DFT results

- FePdSi4 (R-3m), -0.75% biaxial strain in the (0001) plane: PET-OMAD-S (machine-learned potential) cell volume per atom 13.9 Å³/atom